Calculated properties

a-InGaZnO<sub>4</sub> (cooling rate 3 K/ps), In atom (bonded to 4 O; to 5 O without the defect; 3.85 Å from the defect) at an O vacancy (charge +2; the missing O was bonded to 1 In, 1 Ga and 2 Zn; nearest metals Zn at 2.2 Å, In at 2.5 Å, Ga at 2.7 Å, Zn at 3.0 Å and In at 3.5 Å) | LAK on r2SCAN geometries (remark: such values missed their lab check, which had only other elements; a learned potential made the glass; includes a lasting rearrangement of the glass) | quadrupole coupling C_Q of ¹¹⁵In: 222 MHz